Computed values

triclinic Na₂AsPS₄ (P1), -1% [001] uniaxial strain
functional: HSE06
calculated bandgap energy: 2.37 eV

tetragonal ordered Sr₂.₅Ca₀.₅MgAg₂ (I4/mmm)
functional: HSE06
density of states N(E) averaged over approximately EF ± 0.4 eV: 0.689 states/eV per atom

monoclinic ordered Mg₀.₅Zn₀.₅Hf₀.₅Ti₀.₅N₂ (P2/m), under biaxial strain of +1.2% in the (001) plane
functional: HSE06
calculated Eg^dir: 1.864 eV

monoclinic Ag₂SiS₃ (Cc), -3% [010] uniaxial strain
functional: HISS
calculated bandgap energy: 3.11 eV